First-principles data

Task: estimate the r²SCAN+DMFT at 600 K with a fixed double counting, paramagnetic result for MoMnRh$_6$ [P$\bar{6}$m2] (double counting: fixed, bands: r2scan, kelvin: 600).
Answer: band gap of the paramagnetic state from DMFT 0.0 eV, local magnetic moment at long times in dynamical mean-field theory 3.41 Bohr magnetons and DMFT instantaneous local magnetic moment 3.64 Bohr magnetons

Task: estimate the HSE06+D3 result for AlTiSe$_3$ [Cmc2$_1$] (remark: the magnetic order is undecided).
Answer: magnetic moment per atom 0.20 μB/atom

Task: estimate the DFT-r2SCAN result for LiMgNi$_2$Ti$_8$N$_{12}$ [C2/m].
Answer: incompressibility 215 GPa

Experiment gives Al2O3 (hR10, R-3c) a band gap of 8.7 eV (ceramic, >99% purity).
Q: What does r²SCAN+rVV10 give for theta-Al$_2$O$_3$?
A: The calculated smallest direct band-gap energy E$_g$,dir is 5.85 eV.

Q: What does r²SCAN+rVV10 give for YSbF8 [P21] (no spin)?
A: The formation energy per atom is -3.26 eV per atom.

Q: What does DFT-r2SCAN give for WBC [Pnma]?
A: The mass density is 12.19 g/cm³, the E$_{hull}$ (compound itself excluded from the hull) is 395 meV per atom, the cohesive energy is 7.12 eV per atom and the DOS at E$_F$ is 0.19 per eV per atom.

Task: estimate the DFT-r2SCAN result for Ag$_2$InGe [P2$_1$/m] (spin polarization neglected).
Answer: mass density 8.06 g/cm³, cohesive energy 2.99 eV per atom and DOS at E$_F$ 0.241 per eV per atom

Task: estimate the DFT-r2SCAN result for BaCaBe4P4 [Cmmm].
Answer: magnetic moment per atom 0.00 μB/atom